Calculated properties

1. GaB₅N₆ (P6̄2m, hexagonal): LDA (remark: doubtful: it includes the strain energy of another functional's geometry) formation enthalpy -1.23 eV per atom
2. TiSi₅C₆ (P3m1, trigonal): PBEsol formation enthalpy -0.20 eV per atom
3. Ta₂Sc₃N₃O₄ (I4̄m2, tetragonal): MACE-MPA-0 (machine-learned potential) formation enthalpy -2.11 eV per atom
4. PtPdGeSi (P4mm, tetragonal): SCAN (remark: doubtful: it includes the strain energy of another functional's geometry) formation enthalpy -0.54 eV per atom
5. VW₃S₇Se (P3m1, trigonal): LDA (remark: doubtful: it includes the strain energy of another functional's geometry) formation enthalpy -1.13 eV per atom
6. ZnSnCTe (I212121): PBE formation enthalpy 0.45 eV per atom
7. Co₂NiAs₂Cl₂ (Cm, monoclinic): PBEsol formation enthalpy -0.18 eV per atom
8. Ti₃ZrSi₃Ge (Pm, monoclinic): PBEsol formation enthalpy -0.82 eV per atom
9. Hg₇S₆Se (Imm2, orthorhombic): LAK (remark: doubtful: it includes the strain energy of another functional's geometry) formation enthalpy -0.05 eV per atom
10. Al3AsSb2 (P3m1): PET-OMat-S (machine-learned potential) formation enthalpy -0.23 eV per atom
11. SnK₂Br₃I₃ (Fmm2, orthorhombic): LDA formation enthalpy -1.29 eV per atom
12. Mg₃BeO₄ (Cm, monoclinic): PBE formation enthalpy -2.58 eV per atom